First-principles data

Calculations on Ta2Mo2Co11Ni [Amm2] (-2.25% biaxial strain in the (001) plane) with GGA-PBE yield a net magnetization of 0.1 Bohr magnetons per atom.

With RPBE, we obtain for trigonal ordered Sn₀.₁₂₅Ge₀.₆₂₅Si₀.₂₅ [P3m1, No. 156] (-1.5% strain applied along the [0001] axis) a calculated energy gap of 0.0 eV.

Calculations on MoRe3 [Pmm2] with GGA-PBEsol (remark: without LO-TO splitting) yield a highest-frequency Γ mode without LO–TO splitting of 237 1/cm.

With WC, we obtain for rhombohedral TiWCB [R3m, No. 160] a DOS within ~0.2 eV of E_F of 0.370 states/eV per atom and a Fermi velocity averaged over the Fermi surface of 4.506 10⁵ m/s.

Calculations on cubic Mn₆Os₇Ga₁₆ [Fm3̄m, No. 225] with GGA-PBE yield a lattice constant a of 12.08 Å.

Calculations on hexagonal InGa₂P₃ [P6₃mc, No. 186] with r²SCAN yield a crystallographic density D_x of 4.359 g/cm3, a mean nearest-neighbour distance of 2.392 Å, a lattice constant a of 3.946 Å, a c of 19.61 Å and an average P-site bond length (4 nearest neighbors) of 2.430 Å.

Calculations on hexagonal Lu [P6₃/mmc, No. 194] with r²SCAN yield a lowest zone-center optical phonon frequency (negative if imaginary) of 69.18 1/cm.

Calculations on a two-dimensional (2D) nanosheet of NiO with DFT-LDA yield an electron work function of 5.2 eV.

As measured, MnAs (P63/mmc) has an ordered moment of 2.7 μB (NiAs type, powder, for Mn, 293 K, magnetic form factor extrapolated to zero scattering vector, neutron diffraction). Calculations on hexagonal MnAs [P6₃/mmc, No. 194] with GGA-PBE yield a DOS within ~0.2 eV of E_F of 0.678 states/eV per atom, a Fermi velocity averaged over the Fermi surface of 3.458 10⁵ m/s, a degree of spin polarisation around E_F of -16.62 % and a max. atomic spin moment m_s of 2.585 μB.

With MACE-MPA-0+D3(BJ) (machine-learned potential), we obtain for monoclinic La₂TaNbO₈ [P2, No. 3] a G_Hill of 57.79 GPa, a Young's modulus (Voigt–Reuss–Hill average) of 152.3 GPa, a ν (Hill average) of 0.317, a polycrystalline longitudinal sound velocity of 5.631 km/s, a transverse acoustic velocity v_T in polycrystalline form of 2.913 km/s and a Debye temperature derived from elastic moduli of 404.7 K.

With GGA-PBE, we obtain for cubic ZrNF [F4̄3m, No. 216] a ΔE_f of -2.3 eV per atom.

As measured, GeTe (amorphous) has an optical gap of 0.7 eV (amorphous). Calculations on rock-salt GeTe with HSE03 (remark: doubtful: the step to a band edge, which was taken from another method's bands, may not hold here) yield a calculated energy gap of 0.3 eV.

Calculations on dhcp Al [P6₃/mmc, No. 194] (+3% biaxial (0001) strain at constant perpendicular cell length) with PW91 yield a DOS within ~0.2 eV of E_F of 0.437 states/eV per atom and a Fermi velocity averaged over the Fermi surface of 12.74 10⁵ m/s.

Calculations on NbCoAl2 [I-4m2] with MACE-MPA-0 (machine-learned potential) yield a ΔE_f of -0.2 eV per atom.

Calculations on orthorhombic BaPbZr₂O₆ [Pmm2, No. 25] (biaxially strained by +1.5% in the (001) plane) with DFT-LDA yield an E(ε) − E(0) of 5.612 meV atom⁻¹ and an average in-plane stress (tensile positive) of 4.336 GPa.

With r²SCAN, we obtain for monoclinic Sn₃TeSSe₄ [Cm, No. 8] (remark: doubtful) a harmonic mean of the directional hole effective masses of 0.523 mₑ.